DFT results

r²SCAN+rVV10//rev-vdW-DF2 run on CH3C(O)2CHC(C)O(a) → CH3C(O)2CC(C)O(a) + H(a) on the Mo(110) facet (remark: not checked against measurements) finished: reaction energy E_rxn, non-interacting separate adsorbates = 0.23 eV
r²SCAN+rVV10//rev-vdW-DF2 run on splitting of chemisorbed CO2 into adsorbed CO and an oxygen adatom on Al-terminated Al3Ta(110) (remark: not checked against measurements) finished: reaction energy E_rxn, non-interacting separate adsorbates = -0.75 eV
RPBE//rev-vdW-DF2 run on loss of H from cyclo[CH2CHCHCHCHCH](a) to yield C6H6(a) + H(a) on Ir(111) (remark: not checked against measurements) finished: reaction energy E_rxn, non-interacting separate adsorbates = -0.35 eV
ωB97M-V//r²SCAN+rVV10 run on amorphous HfO2 with 6.7×10¹⁴ OH/cm², reaction Hf(NMe2)4 → HfC8H24N4(H)* (in which the surface's O-H bond parts, with what it took from the surface in brackets; Hf(NMe2)4 = tetrakis(dimethylamido)hafnium) at a full inhibitor layer of pivalic acid (bound by tBuCOOH + OH* → C5H9O2* + H2O; 3.3 per nm²), less one molecule per cell,, 1.19 nm² cell (remark: not checked against measurements; a product has no bond to the surface, and might desorb; one patch of a glass that a learned potential made) finished: ΔE, separated reactants → adsorbed products = -0.72 eV
RPBE//rev-vdW-DF2 run on SiH3OC(CF3)(CHC(CF3)(O))* → hfac* + SiH3* on Rh(211), hfac: hexafluoroacetylacetonate (remark: not checked against measurements; a bond is so stretched that an adsorbate may be little more than its pieces) finished: reaction energy E_rxn, non-interacting separate adsorbates = -1.19 eV
rev-vdW-DF2//r²SCAN+rVV10 run on TiN (100), bare, reaction H2 → H* + H* (on the surface's metal atoms), 1.16 nm² cell (remark: not checked against measurements) finished: ΔE, separated reactants → adsorbed products = 0.64 eV
r²SCAN+rVV10 run on otherwise clean Si(001)-(2×1) with rebonded SB step edges, reaction CH3* + H* → CH4(g) (recombinative desorption) at the two atoms of the upper terrace's last dimer (Si-CH3 and Ge-H), 4.73 nm² cell (remark: not checked against measurements; a structure isn't fully relaxed; other bonds change too; the steps were kept buckled, though a level form with spins is lower in some methods) finished: reaction energy including product desorption = 1.35 eV, E_des (product) = -0.01 eV
rev-vdW-DF2//r²SCAN+rVV10 run on bare (001) face of TiSi2 in the C54 structure (Strukturbericht notation), reaction Mo(NMe2)4 → C8H23MoN4* + H* (by C-H scission; Mo(NMe2)4 = tetrakis(dimethylamido)molybdenum), 1.57 nm² cell (remark: not checked against measurements; other bonds change too; the slab has a lower form) finished: ΔE, separated reactants → adsorbed products = -3.78 eV
rev-vdW-DF2 run on Si3H8_ad → SiH3SiHSiH3_ad + H_ad on RhSi(011) (MnP-type, Si-terminated, axes b < a < c) (remark: not checked against measurements; an adsorbate has partly split) finished: reaction energy E_rxn, non-interacting separate adsorbates = -1.17 eV
r²SCAN+rVV10 run on a-SiO2 (normal density, bond-switching model), reaction Si-O + HF → Si-F + H-O of one molecule with one Si-O bond, at one 1.64 Å bond picked for a low product, with the attacked Si bonded to 4 O, and the leaving O to 2 Si at an angle of 143° to the bond (remark: this method missed its lab check on reaction energies; the glass is a bond-switching model) finished: ΔE_r with respect to the isolated gas molecule and the empty glass host (exothermic if < 0) = -1.28 eV
optB88-vdW//rev-vdW-DF2 run on the reaction Mo(NH)Br2* → MoNBr2* + H* on Mo/N-terminated β-Mo2N(001) (remark: this method puts whole depositions too far uphill) finished: reaction energy E_rxn, non-interacting separate adsorbates = -0.13 eV
PBE0-D3(BJ) on r²SCAN+rVV10 geometries run on phosphosilicate glass (PSG) with P:Si = 1:8 (Si32P4O74 model), reaction P=O + HF → P(F)-OH of one molecule with one P=O bond, at one 1.46 Å bond picked as typical, with the attacked P bonded to 4 O, and the double bond's O to 1 P (remark: the same calculation in r2SCAN+rVV10 missed its lab check on reaction energies; the glass is a bond-switching model) finished: ΔE_r with respect to the isolated gas molecule and the empty glass host (exothermic if < 0) = 0.04 eV
RPBE//rev-vdW-DF2 run on scission of surface-bound RuCl2(CO)2 into surface-bound RuCl2(CO) and CO on Ru(0001) predosed with N to 5.9 atoms/nm², 1.02 nm² cell (remark: this method puts whole depositions too far uphill; the layer rearranges into a higher form than its reference, and a lower one may exist) finished: reaction energy E_rxn, non-interacting separate adsorbates = 0.14 eV
ωB97M-V//r²SCAN+rVV10 run on Si(100)-(2×1):NH2,H (one pair per dimer, NH2 confined to one side of the dimer row), reaction BuSH → SBu* + H* (by S-H scission, opening one of the surface's Si-Si bonds; BuSH = butanethiol), 1.18 nm² cell (remark: not checked against measurements) finished: ΔE, separated reactants → adsorbed products = -1.01 eV
rev-vdW-DF2 run on *AlClI → *AlI + *Cl on the Al/Co-terminated CoAl(110) facet (remark: this method puts whole depositions too far uphill; a bond is so stretched that an adsorbate may be little more than its pieces) finished: reaction energy E_rxn, non-interacting separate adsorbates = 0.50 eV
RPBE//rev-vdW-DF2 run on reaction SiH3SiH2SiH2* → SiH3SiH2* + SiH2* on Si-terminated IrSi(011) (axes b < a < c) (remark: not checked against measurements; an adsorbate has partly split) finished: reaction energy E_rxn, non-interacting separate adsorbates = -1.08 eV
r²SCAN+rVV10 run on amorphous Al2O3 with 7.2×10¹⁴ OH/cm², reaction [C8H17S]* + Mo(CO)6 → [C8H17S]Mo(CO)5* + CO at a full inhibitor layer of 1-octanethiol (bound by OctSH + OH* → C8H17S* + H2O; 4.5 per nm²), 1.11 nm² cell (remark: not checked against measurements; one patch of a glass that a learned potential made; the slab has a lower form) finished: ΔE, separated reactants → adsorbed products = 1.98 eV
HSE06-D3(BJ)//r²SCAN+rVV10 run on OH- and NH-terminated β-Si3N4(0001) (6.0 OH/nm², 6.0 NH/nm²), reaction O-H* + SiMe2(NMe2)2 → O-SiMe2(NMe2)* + HNMe2 (SiMe2(NMe2)2 = bis(dimethylamino)dimethylsilane), 1.50 nm² cell (remark: not checked against measurements; the slab has a lower form) finished: ΔE, separated reactants → adsorbed products = -2.07 eV, overall reaction energy, separated reactants to separated products = -1.20 eV, byproduct desorption energy, E_des = 0.87 eV
RPBE//rev-vdW-DF2 run on reaction TaCl* → Ta* + Cl* on N-terminated ε-TaN(10-11) (remark: this method puts whole depositions too far uphill) finished: reaction energy E_rxn, non-interacting separate adsorbates = 0.77 eV
rev-vdW-DF2 run on formation of cyclo[CH2CH2CH2CHCH]* and H* from cyclo[CH2CH2CH2CH2CH]* on the NiSi(111) facet with Ni/Si termination (remark: not checked against measurements) finished: reaction energy E_rxn, non-interacting separate adsorbates = -0.24 eV
r²SCAN+rVV10//rev-vdW-DF2 run on the reaction CNH2* → CNH* + H* on Si-terminated CoSi2(111) (remark: not checked against measurements) finished: reaction energy E_rxn, non-interacting separate adsorbates = 0.08 eV
r²SCAN on r²SCAN+rVV10 geometries run on amorphous Zn2SiO4 network, reaction Zn-O + H2O → Zn-OH + H-O of one molecule with one Zn-O bond, at one 1.88 Å bond picked for a low transition state, with the attacked Zn bonded to 5 O, and the leaving O to 1 Si and 1 Zn at an angle of 145° to the bond (remark: the same calculation in r2SCAN+rVV10 missed its lab check on reaction energies; a learned potential made the glass; other bonds change too; the search is unsure in glasses with a metal; the molecule falls apart with no barrier; includes a lasting rearrangement of the glass; includes a settling of the glass itself) finished: ΔE_r with respect to the isolated gas molecule and the empty glass host (exothermic if < 0) = -1.03 eV
r²SCAN+rVV10//rev-vdW-DF2 run on the reaction AlH3F* → AlH3* + F* on Al-terminated RuAl(100) (remark: this method puts whole depositions too far uphill) finished: reaction energy E_rxn, non-interacting separate adsorbates = 0.72 eV
optB88-vdW//rev-vdW-DF2 run on *Al(CH3CH(CH2)CH3)3Cl → *Al(CH3CH(CH2)CH3)3 + *Cl on IrAl(110) (Al/Ir termination) (remark: this method puts whole depositions too far uphill; a bond is so stretched that an adsorbate may be little more than its pieces) finished: reaction energy E_rxn, non-interacting separate adsorbates = -0.13 eV